Simulation summary

[Boltzmann equation in PBEsol] CeTaN3 (space group R3c): directionally averaged lattice thermal conductivity κl at 300 K from the phonon BTE with PBEsol force constants = 5.70 W/m·K, lattice thermal conductivity κ_lat at 300 K with 20 nm grains (PBEsol) = 2.60 W/m·K
[r2SCAN with spin-orbit coupling] Cs2RbCoCl6 (space group Fm-3m, no. 225): r²SCAN spin-splitting energy ΔE at the VBM = 0.000 meV, Rashba parameter at the VBM (r2SCAN) = 0.00 eV Å, spin splitting at the bottom of the conduction band with the r2SCAN meta-GGA = 0.000 meV, αR (CBM, r2SCAN) = 0.00 eV Å, r2SCAN VBM valley splitting = 0.000 meV
[HSE] BaSiF6 (space group R-3m, no. 166): calculated bandgap = 10.30 eV
[GGA-PBEsol] BaIn3Sn (space group I4mm, no. 107), wavelength: 250, thickness: 10: CIELAB b* = -1, metric chroma (C*) = 2, solar absorptance of a flat surface = 34 %, T_vis (daylight, 10 nm thick film) = 16 %, bandwidth of hyperbolic dispersion = 0.00 eV, reflectance contrast between polarisations at 250 nm = 2 points
[r2SCAN, from the optical spectrum] Lu3B2N2 (space group R-3m, no. 166): intraband plasma frequency = 3.10 eV
[r²SCAN] PtGaGe (space group F-43m, no. 216): bandwidth of hyperbolic dispersion = 0.00 eV, metric chroma (C*) = 5, L* = 78, a* = 5, CIELAB b* = 3, lowest principal plasma energy = 6.96 eV
[DFT-LDA] InTe (space group P63/mmc, no. 194): net spin moment = 0.00 μ_B/atom
[r²SCAN] TiNb2Re (space group Fm-3m, no. 225): maximum on-site magnetic moment = 0.61 μB, μ0M = 0.00 T, absolute DOS spin polarization at EF = 0.0 %, energetic preference for ferromagnetism over the lowest-lying alternative ordering = -12.5 meV per magnetic atom